First-principles data

PdPt₂Cr in P4/mmm, cobalt on the chromium site, 1 in 8 by r2SCAN -> substitution energy 0.83 eV
SnCs₂BrI₃(1 0 0) surface in Immm, 14.4 Å film by PBEsol -> ionization potential 4.48 eV
GaSc₇N₈ in C2/m, neutral scandium vacancy defect (site 2 of 4), 32-atom cell by LDA -> calculated widest gap near the Fermi level 0.597 eV, calculated gap between filled and empty levels 0.000 eV
In₅N₃P₂ in R3m by HSE06 -> calculated band gap 0.00 eV